DFT results

Q: What does transition-state theory on HSE06-D3(BJ)//r2SCAN+rVV10 give for RuO4 adsorbed on a full inhibitor layer of 1,2,4-triazole (bound by triazole + OH* → C2H2N3* + H2O; 3.4 per nm²) on amorphous SiO<sub>2</sub> with 4.1 OH per 100 Å² of surface (1.45 nm² cell, gas at 10 Pa) (remark: not checked against measurements; one patch of a glass that a learned potential made; the slab has a lower form; with estimated vibrations)?
A: The base-10 logarithm of the equilibrium fractional coverage of the intact adsorbate at 250 °C, without reactions is -7.4.

Q: What does transition-state theory on optB88-vdW//r2SCAN+rVV10 give for isopropanol adsorbed on a-Si<sub>3</sub>N<sub>4</sub> with 4.3 NH<sub>2</sub>/nm² and 4.3 NH/nm² (1.16 nm² cell, gas at 10 Pa) (remark: not checked against measurements; one patch of a glass that a learned potential made; the slab has a lower form)?
A: The base-10 logarithm of the equilibrium fractional coverage of the intact adsorbate at 250 °C, without reactions is -4.3.